First-principles data

- tetragonal CoPd3Ni4 (P4/mmm, #123): r²SCAN lowest zone-center optical phonon frequency (negative if imaginary) -81.60 cm⁻¹
- BaCdAsH (P4/nmm): TASK conduction-band effective mass 0.24 m₀
- monoclinic Sb2OSSe (C2/m, #12): HSE06+D3(BJ) hole effective mass (harmonic mean over directions) 0.611 m₀, shear modulus (VRH average) 27.69 GPa, modulus of elasticity (Hill average) 66.46 GPa, Poisson's ratio νH in the Hill approximation 0.200
- V3Te2 (I4/mmm): HSE calculated energy gap 0.00 eV
- trigonal InGa2AlP4 (P3m1, #156), with the lattice vectors of InGa2AlAs4: GW (G0W0@HSE06) calculated lowest direct band-gap energy E_dir 1.779 eV
- orthorhombic Mg2Pd2Ga (Immm, #71): HSE calculated energy gap 0.00 eV
- rhombohedral Bi2O3 (R-3c, #167): vdW-DF2 heat of formation -1.41 eV atom⁻¹; vs experimental value: Bi2O3 (monoclinic, P21/c): formation enthalpy = -574 kJ/mol, or -1.19 eV/atom (298 K)
- tetragonal CaAuCuGe2 (I-4m2, #119): MS-PBEl heat of formation -0.46 eV atom⁻¹